Computed values

[r2SCAN+rVV10] Ti₂AlN(0001) [P6₃/mmc]/CaMg₂As₂(0001) [P-3m1]: shortest distance across = 2.69 Å, interface dipole = 2.52 eV
[r2SCAN+rVV10] RbAu(110) [Pm-3m]/CsAu(110) [Pm-3m]: work of separation = 0.597 J/m², shortest distance across = 3.51 Å, interface dipole = 0.102 eV
[r2SCAN+rVV10] Pm-3m ScRh3(100) on Pnma Nd2S3(100): shortest distance across = 2.24 Å, interface dipole = 0.245 eV
[r2SCAN+rVV10] Sb(0001) coating on GeO₂(0001) (quartz structure) (remark: this method failed a lab check: a work of adhesion's change between two substrates): work of separation = 0.230 J/m², work of adhesion (at most twice the metal's surface energy) = 0.225 J/m², contact angle = 105 degrees